Calculated properties

InAl3Te4 (P63mc) by HSEsol => ΔE<sub>f</sub> -0.45 eV/atom
IrGeAs (Pmn2<sub>1</sub>, no. 31) by r2SCAN meta-GGA => ΔE<sub>f</sub> -0.41 eV/atom
ScCrO<sub>3</sub> (scandium chromite) (R3c, no. 161) by r²SCAN+U => ΔE<sub>f</sub> -3.13 eV/atom
Ag5SbS4 (Cc) by r²SCAN+rVV10 => ΔE<sub>f</sub> -0.17 eV/atom
LiCdBO<sub>3</sub> (lithium cadmium borate) (P-1, no. 2) by rev-vdW-DF2 => ΔE<sub>f</sub> -2.08 eV/atom
Ag2HgSiSe4 (I-42m) by HSE06 hybrid DFT => ΔE<sub>f</sub> -0.36 eV/atom
Pr<sub>3</sub>Pt<sub>8</sub>Ga<sub>3</sub> (Immm, no. 71) by r2SCAN meta-GGA => ΔE<sub>f</sub> -0.90 eV/atom
Cu<sub>2</sub>InBSe<sub>4</sub> (I-4, no. 82) by r2SCAN meta-GGA => ΔE<sub>f</sub> -0.34 eV/atom